| Formula | Space group | Case | Method | Remark | Result |
|---|---|---|---|---|---|
| CaAuGe | Pnma | - | a learned potential, on slabs that it relaxed and DFT didn't | - | ⟨γ⟩_Wulff (MLIP-relaxed slabs, not DFT-relaxed) 1.07 J/m²; area fraction of the dominant facet family in the Wulff shape (MLIP-relaxed slabs, no DFT relaxation) 34 %; equilibrium morphology flatness from MLFF-optimised slabs without DFT re-optimisation 1.187; elongation of the Wulff polyhedron based on surface slabs relaxed by a machine-learned force field instead of DFT 1.13; Wulff shape sphericity (MLIP-relaxed slabs, no DFT relaxation) 0.94 |
| ordered Cu<sub>3</sub>Ta<sub>0.5</sub>Nb<sub>0.5</sub>Te<sub>4</sub> | P-4m2, no. 115 | - | DD-r2SCANH with spin-orbit coupling | - | calculated band gap 1.6 eV |
| Be<sub>7</sub>TlSn<sub>8</sub>As<sub>16</sub> | I-4, no. 82 | - | r²SCAN | - | net magnetization 0.0 μB per atom |
| InMo<sub>3</sub>Te<sub>3</sub> | P6<sub>3</sub>/m, no. 176 | - | r²SCAN | - | formation energy from the elements -0.3 eV per atom |
| K2ZnSiTe4 | I-42m | (100) surface | r²SCAN | - | surface formation energy 0.2 J/m² |
| V<sub>5</sub>Ga<sub>2</sub>C<sub>3</sub> | R-3m, no. 166 | - | r²SCAN | - | elastic shear modulus 143 GPa; elastic modulus (E) 348 GPa |
| Nb<sub>3</sub>P | P4<sub>2</sub>/n, no. 86 | - | r²SCAN | - | net magnetization 0.0 μB per atom |
| α2-Au<sub>3</sub>Zn | - | - | r²SCAN | - | net magnetization 0.0 μB per atom |
| K<sub>6</sub>Ti<sub>2</sub>O<sub>7</sub> | P2<sub>1</sub>/c, no. 14 | - | r²SCAN | - | calculated band gap 4.1 eV |
| NaAu<sub>2</sub>Al<sub>2</sub> | P4/nmm, no. 129 | - | r²SCAN | - | mean atomic volume 20 Å³ per atom |
| Ga<sub>2</sub>Ti<sub>2</sub>O<sub>7</sub> | P2<sub>1</sub>/c, no. 14 | - | HSE06 | - | calculated lowest direct bandgap 5.07 eV; calculated band-gap energy (incl. SOC) 5.03 eV |
| Ho2Ge2O7 | P41212 | (001) surface | r²SCAN | 4f levels left out | ionization potential (IP) 6.0 eV |
| ZrNb<sub>2</sub>Al<sub>4</sub> | I4/mmm, no. 139 | (001) slab | r²SCAN | - | surface formation energy 2.1 J/m² |
| Nb<sub>3</sub>B<sub>2</sub> | P4/mbm, no. 127 | (210) slab | r²SCAN | - | surface formation energy 3.3 J/m² |
| 1T-TiSe2 | P-3m1 | - | vdW-DF-cx | - | exfoliation energy per unit area 26.8 meV/Å^2 |
| Ca<sub>2</sub>Ir<sub>2</sub>Ga | Immm, no. 71 | - | r²SCAN | - | elastic shear modulus 43 GPa; elastic modulus (E) 113 GPa |